According to r²SCAN, a neutral Cu interstitial in CdHgS2 in I-42d (32-atom cell, from the pure elements) has a formation energy of 1.3 eV.